{"compound": "WGe2", "space_group": "I4/mmm", "system": "(001) surface, 12.4 Å film", "method": "GGA-PBE", "vacuum work function [eV]": 4.46}
{"compound": "BaSrHfTiO6", "space_group": "Cm", "method": "PW91", "remark": "doubtful: it includes the strain energy of another functional's geometry", "E_form [eV per atom]": -3.35}
{"compound": "Zr2VN3", "space_group": "P-3m1, #164", "method": "r²SCAN", "remark": "doubtful: it includes the strain energy of another functional's geometry", "E_form [eV per atom]": -1.67}
{"compound": "zinc blende Si0.5Ge0.5", "system": "(110)-oriented surface, 5.9 Å thick hydrogen-passivated film", "method": "r2SCANh", "electron affinity (EA) [eV]": 2.89}